Compound  Symmetry  Case  Theory  Result
HfN2  Pa-3  -  r2SCAN  K_0 249 GPa
scheelite CeGeO4  -  temperature: 300  Boltzmann equation in r2SCAN  lattice thermal conductivity (κ_xx + κ_yy + κ_zz)/3 at 300 K (r2SCAN, BTE) 7.06 W/m·K; minimum over directions of the r2SCAN lattice thermal conductivity (LTC) at 300 K 6.10 W/m·K; highest-to-lowest directional ratio of lattice thermal conductivity κ_l at 300 K obtained by solving the BTE with r2SCAN force constants 1.23; average frequency-normalised phonon linewidth at 300 K (Boltzmann transport, r2SCAN) 1.48 %; coherence fraction κ_C/(κ_P + κ_C) at 300 K from r2SCAN BTE calculations 5.13 %
Bi2SbTe  R-3m  -  r2SCAN+rVV10  shear modulus 11 GPa; modulus of elasticity 32 GPa
Mo2TcU8V  Pmmm  -  LDA  calculated density 18.36 g/cm3; energy relative to competing phases 28 meV per atom; DOS(E_F) 1.25 per eV per atom
AlBa2BiSe2Te3  Pnma  -  r2SCAN with the gap of HSE06, with independent particles  k_film(248 nm) 1.72; Re(ñ) of the film at 248 nm 2.76
Ba2Sn3Ge3  P-6m2  -  r2SCAN  K_0 31 GPa
PtTe  R3m  non-spin-polarized  r2SCAN  calculated density 11.72 g/cm3; DOS(E_F) 0.446 per eV per atom
AgScTe2  P3m1  temperature: 900, bands: hse06, carriers: electrons, doping: 19  strained cells' levels (r2SCAN, without spin-orbit coupling)  CBM deformation potential E_def 1.4 eV